Computed values

compound, symmetry, case, theory, remark, "E − E(P-3m1 order, 12% unlike pairs) [meV/atom]"
In2PAs, P-3m1, P-3m1 atomic arrangement with 25% mixed pairs, hybrid DFT (HSE06), doubtful: it includes the strain energy of another functional's geometry, -0.159